Within r2SCAN+rVV10, lone yttrium adatom on suspended monolayer 1H-MoSe₂ with one Mo and three of its coordinating Se atoms missing, cut from the upper surface (at the site where it settles coming from above, 77 atoms per repeat unit of the sheet) is found to have a HOMO energy relative to the vacuum level on the atom's side of -5.23 eV and an absolute LUMO level on the vacuum scale, atom side of -4.82 eV.
Within r2SCAN+rVV10, isolated Sr atom on substrate-free 1T-HfS₂ single layer with a cross-layer S vacancy pair on nearest-neighbour top and bottom sites (adsorbed state, 46-atom supercell of the sheet) (remark: the spin state depends on the k-mesh) is found to have a HOMO energy relative to the vacuum level on the atom's side of -3.90 eV and an absolute LUMO level on the vacuum scale, atom side of -3.80 eV.